Computed values

* monoclinic HfO2, Cu_i, net magnetization 0 μB (q = +1), 1 μB (q = 0): HISS + one-dimensional multiphonon theory with HSE06 coupling (remark: one charge is never the lowest (negative U); from an extrapolated curve; near or past the s-wave limit, so it only shows fast capture; such values missed their lab check badly, and real capture can be far faster) direct MPE electron capture cross section at 300 K (initial charge +1) 3e-13 cm²